Calculated properties

When Be on B's site next to Be on B's site in h-BN in P63/mmc (at the measured lattice, charge -1, spin 1/2, about C2 symmetry, nucleus: B with 3 N at 1.41 to 1.47 Å, 2.86 Å from the atom with the most spin, mean of 2 alike) is calculated with hybrid DFT (HSE06), the quadrupole coupling eQVzz/h of ¹¹B is 3.74 MHz, the field-gradient asymmetry η is 0.26, the net spin on the atom (in its Voronoi cell) is 0.004 electrons and the net p spin on the atom (in its PAW sphere) is 0.002 electrons.